Calculated properties

At the r2SCAN level, La5Cu3 (P4/mmm) shows a mean Bader basin volume (La) of 28.9 Å³ and a mean Bader basin volume (Cu) of 25.9 Å³.

According to r2SCAN, CdPaPuO6 (P42nm) has an electron density of states mass of 34 m_e, an effective density of conduction states at 300 K of 4.9e+21 per cm³, a distance to the next conduction band of its spin of 0.00 eV, a hole mass of 7.5 m_e, a hole density of states mass of 8.5 m_e and an effective density of valence states at 300 K of 6.2e+20 per cm³.

At the r2SCAN+rVV10 level, Na2Zn2(C2O4)3·2H2O (P21/c) shows an electrons per atom (filled shells, O 2p) of 4.8 and a band centre from the valence band top (filled shells, O 2p) of -3.60 eV.

At the r2SCAN+U+rVV10 shifted to the HSE06 gap level, SrMn5Cl12 (C2/m) shows a refractive index at 589 nm (perpendicular to the ab plane) of 1.78, a refractive index at 589 nm (along b) of 1.83 and a refractive index at 589 nm (along a) of 1.83.

According to r2SCAN+U, MgMn2(PO4)2 (P1) has an energy above hull of 36 meV/atom and a density of 3.27 g/cm³.

According to r2SCAN, CaNi4Ga (Cmmm) has a width of hyperbolic range of 0.00 eV and a mean interband ε2 from 800 to 2500 nm of 40.

At the r2SCAN level, Au4SnSb3 (Imm2) shows an electrons per atom (filled shells, Au 5d) of 9.6, a band centre from the Fermi level (filled shells, Au 5d) of -5.14 eV, an electrons per atom (filled shells, Sn 5s) of 1.8, a band centre from the Fermi level (filled shells, Sn 5s) of -7.06 eV, an electrons per atom (filled shells, Sn 5p) of 2.5 and a band centre from the Fermi level (filled shells, Sn 5p) of -3.65 eV.

At the r2SCAN level, BaSrHfNbO6 (F-43m) shows a plasma frequency of 2.84 eV, a rms Fermi velocity of 4.22 ×10⁵ m/s and a resistivity times mean free path of 27.0 ×10⁻¹⁶ Ω m².

At the r2SCAN level, lanthanum magnesium titanate (C2/m) shows an electrons per atom (filled shells, La 5d) of 1.1, a band centre from the valence band top (filled shells, La 5d) of -2.43 eV, an electrons per atom (filled shells, La 4f) of 0.2, a band centre from the valence band top (filled shells, La 4f) of -1.50 eV, an electrons per atom (filled shells, Ti 3d) of 1.9 and a band centre from the valence band top (filled shells, Ti 3d) of -2.90 eV.

According to r2SCAN+rVV10 shifted to the HSE06 gap, ZnSnSbAs (Cc) has a refractive index at 589 nm (at 4° from c) of 3.86, a refractive index at 589 nm (along b) of 4.61 and a refractive index at 589 nm (nearly perpendicular to the bc plane) of 4.79.

At the r2SCAN level, EuCo2P2 (I4/mmm) shows a states at the Fermi level per eV per atom of its element (Eu 5d) of 0.46, a states at the Fermi level per eV per atom of its element (Eu 4f) of 0.56, a states at the Fermi level per eV per atom of its element (Co 3d) of 0.65 and a states at the Fermi level per eV per atom of its element (P 3p) of 0.30.

According to HSE06, Rb2NaUBr6 (P21/c) has a calculated least direct gap of 3.12 eV.